compound	space group	case	method	result
La2FeAlO6	P4/mmm, No. 123	-	DFT (PBE)	density of states within about 0.2 eV of the Fermi level 0.268 states/eV per atom; spin polarisation near the Fermi level -56.72 %
GdRuNiSi2	I-4m2, No. 119	+0.75% axial strain in the [001] direction	LDA (VWN)	density of states within about 0.2 eV of the Fermi level 0.531 states/eV per atom; spin polarisation near the Fermi level -1.51 %; largest spin moment on one atom 6.943 μB